Computed values

Formula; Symmetry; System; experiment; Theory; Remark; Result
rhombohedral CaNiF6; R-3, No. 148; -; -; PBEsol; doubtful: two programs disagree under PBEsol; Hill-averaged Poisson ratio 0.217
KVN2; Fd-3m; -; -; r²SCAN; -; "Hill-averaged Poisson ratio 0.358; polycrystalline longitudinal sound velocity 7.546 km s⁻¹; polycrystalline shear wave velocity 3.551 km s⁻¹; elastic-constant Debye temperature T_D 459.7 K"
cubic TlVN2; Fd-3m, No. 227; -; -; r²SCAN; -; "Hill-averaged Poisson ratio 0.389; polycrystalline longitudinal sound velocity 4.836 km s⁻¹; polycrystalline shear wave velocity 2.064 km s⁻¹; elastic-constant Debye temperature T_D 268.2 K"
cubic HgIn2O4; Fd-3m, No. 227; -; -; HSE06; -; "Hill-averaged Poisson ratio 0.357; polycrystalline longitudinal sound velocity 5.025 km s⁻¹; polycrystalline shear wave velocity 2.370 km s⁻¹; elastic-constant Debye temperature T_D 327.4 K"
cubic WMg6; Fm-3m, No. 225; -; -; optB88-vdW; -; "Hill-averaged Poisson ratio 0.262; polycrystalline longitudinal sound velocity 5.251 km s⁻¹; polycrystalline shear wave velocity 2.982 km s⁻¹; elastic-constant Debye temperature T_D 352.2 K"
SrGeS3; Pm-3m; -; -; PBEsol; -; "Hill-averaged Poisson ratio 0.299; polycrystalline longitudinal sound velocity 5.280 km s⁻¹; polycrystalline shear wave velocity 2.828 km s⁻¹; elastic-constant Debye temperature T_D 338.8 K"
cubic Mg2Ta2O7; Fd-3m, No. 227; -; -; PBEsol; -; "Hill-averaged Poisson ratio 0.242; polycrystalline longitudinal sound velocity 6.340 km s⁻¹; polycrystalline shear wave velocity 3.700 km s⁻¹; elastic-constant Debye temperature T_D 533.6 K"
cubic Sr6Ga2O; Fm-3m, No. 225; -; -; PBEsol; -; Hill-averaged Poisson ratio 0.336
davemaoite (CaSiO3); Pm-3m, No. 221; -; CaSiO3 (wollastonite, P-1): longitudinal speed of sound 7.48 km/s, transverse speed of sound 4.26 km/s, Debye temperature 594 K (from elastic constants); GAM; -; "Hill-averaged Poisson ratio 0.231; polycrystalline longitudinal sound velocity 9.740 km s⁻¹; polycrystalline shear wave velocity 5.764 km s⁻¹; elastic-constant Debye temperature T_D 900.7 K"
tetragonal TiZnCd2; P4/mmm, No. 123; lattice fixed to that of TiZnIn2; -; r²SCAN; doubtful; "Hill-averaged Poisson ratio 0.300; polycrystalline longitudinal sound velocity 3.955 km s⁻¹; polycrystalline shear wave velocity 2.112 km s⁻¹; elastic-constant Debye temperature T_D 265.4 K"
cubic MnCu2Ga; Fm-3m, No. 225; initial structure: I4/mmm; -; MACE-MPA-0 (machine-learned potential); -; Hill-averaged Poisson ratio 0.364
ZrSb; P213; -; -; HSE06; -; "Hill-averaged Poisson ratio 0.256; polycrystalline longitudinal sound velocity 5.109 km s⁻¹; polycrystalline shear wave velocity 2.928 km s⁻¹; elastic-constant Debye temperature T_D 343.3 K"